DFT results

| formula | symmetry | system | theory | result |
|---|---|---|---|---|
| CuCd2GaTe4 | I-4 | - | DFT-PBEsol | lowest zone-center optical phonon frequency (negative if imaginary) 39.83 1/cm |
| LuScN2 | R3m | - | PET-MAD-S 1.6 (machine-learned potential) | lowest zone-center optical phonon frequency (negative if imaginary) 58.01 1/cm |
| YSc2AlN4 | R-3m | - | r²SCAN+D3(BJ)-ATM | lowest zone-center optical phonon frequency (negative if imaginary) 138.7 1/cm; average high-frequency dielectric constant 8.685; direction-averaged n(0) 2.947 |
| GaScN$_2$ | P2/m, No. 10 | biaxial ε$_∥$ = +2.4%, (100) plane | PET-OMAD-S (machine-learned potential) | lowest zone-center optical phonon frequency (negative if imaginary) -34.75 1/cm |
| ScGeIO6 | P312 | on the lattice of ScPbIO6 | HISS | lowest zone-center optical phonon frequency (negative if imaginary) -168.5 1/cm |
| Al3BP4 | P-4m2 | - | DFT-r2SCAN | lowest zone-center optical phonon frequency (negative if imaginary) 121.1 1/cm; direction-averaged lattice contribution to the thermal conductivity at 300 K 41.78 W/m·K; lattice thermal conductivity perpendicular to the c axis at 300 K 43.70 W/m·K; phonon thermal conductivity along the c-axis at 300 K 37.93 W/m·K; mean phonon thermal conductivity κ$_{ph}$ at 300 K, excluding phonon-isotope scattering 42.01 W/m·K |
| La2BiO2 | I4/mmm | +1.6% biaxial strain in the (001) plane, other dimensions held | DFT-HSE06 | lowest zone-center optical phonon frequency (negative if imaginary) 50.85 1/cm |
| SrRu2O6 | P-31m | - | DFT-r2SCAN | lowest zone-center optical phonon frequency (negative if imaginary) 104.6 1/cm |
| LiSeS$_7$ | Cm, No. 8 | - | HSE06+D3(BJ) | lowest zone-center optical phonon frequency (negative if imaginary) -126.7 1/cm |
| Hf3Ti2In | Cmmm | - | DFT-HSE06 | lowest zone-center optical phonon frequency (negative if imaginary) 93.22 1/cm |
| AlGa$_3$N$_4$ | R3m, No. 160 | - | MACE-MPA-0 (machine-learned potential) | lowest zone-center optical phonon frequency (negative if imaginary) 97.91 1/cm |
| MnCrNb$_2$ | Fm$\bar{3}$m, No. 225 | - | DFT-PBEsol | lowest zone-center optical phonon frequency (negative if imaginary) 238.0 1/cm |
| Nb$_3$TiC$_4$ | Pm$\bar{3}$m, No. 221 | - | DFT-r2SCAN | lowest zone-center optical phonon frequency (negative if imaginary) 216.5 1/cm |
| Zr$_3$SeTe$_5$ | P3m1, No. 156 | biaxial ε$_∥$ = +0.8%, (0001) plane | r²SCAN+D3(BJ) | lowest zone-center optical phonon frequency (negative if imaginary) 19.92 1/cm |
| ZnBaGe | P6$_3$/mmc, No. 194 | biaxial ε$_∥$ = +2.4%, (0001) plane | DFT-r2SCAN | lowest zone-center optical phonon frequency (negative if imaginary) 64.75 1/cm |
| Ti$_2$S | P6$_3$/mmc, No. 194 | - | DFT-PBEsol | lowest zone-center optical phonon frequency (negative if imaginary) 111.3 1/cm |